Simulation summary

compound; symmetry; system; functional; remark; result
B-tantalum pentoxide; -; barium on the tantalum site, optimal growth conditions for doping, Ba at -6.8 eV and Ta at -8.07 eV on a chemical-potential scale where the pure elements are 0; r2SCAN with HSE06 band edges; "not converged with the cell's size; not checked against measurements"; "formation energy E_f of the defect with charge 0 for a Fermi level at the top of the valence band 6.15 eV; formation energy E_f of the defect with charge -2 for a Fermi level at the top of the valence band 10.93 eV; formation energy E_f of the defect with charge -3 for a Fermi level at the top of the valence band 12.44 eV"
bare Ir(111) surface; -; "surface Ir atom (bonded to 9 Ir, and to Cl and W of the adsorbate; 0.1 Å above the adsorbate-free surface's top heavy atom) beside reacted WOCl4 (split into Cl3OW (on Ir) and Cl (on Ir)), at a coverage of 0.98/nm²"; r2SCAN ΔSCF on r2SCAN+rVV10 geometries; "its lab check passed, but had no case like this; other products may be lower"; "Ir 4f7/2 core-electron binding energy (CEBE) from EF on a scale anchored to one measured line 60.52 eV; Ir 4f7/2 BE shift from the substrate signal -0.29 eV; initial-state term of ΔEB(Ir 4f7/2) relative to the substrate line -0.29 eV; final-state component of the Ir 4f7/2 CLS (referenced to the substrate line) 0.00 eV"
carbon; Fd-3m; relaxed (111)[11-2] shear, constant hydrostatic P = 8 GPa, stress and strain measured from the pressurized state; r2SCAN; -; "C–C distance for the most elongated C–C neighbor pair under 17.5% shear strain 1.600 Å; C–C distance for the most elongated C–C neighbor pair under 21% shear strain 1.615 Å; C–C distance for the most elongated C–C neighbor pair under 24.5% shear strain 1.630 Å; C–C distance for the most elongated C–C neighbor pair under 28% shear strain 1.643 Å; C–C distance for the most elongated C–C neighbor pair under 31.5% shear strain 1.658 Å; C–C distance for the most elongated C–C neighbor pair under 32.6% shear strain 1.674 Å"
WAl5(10-12) surface; P6_322; outer planes as cut: Al2/Al2/AlW/Al2 at depths of 0.0/0.5/1.0/1.5 Å; r2SCAN+rVV10//rev-vdW-DF2; not checked against measurements; electron work function 4.36 eV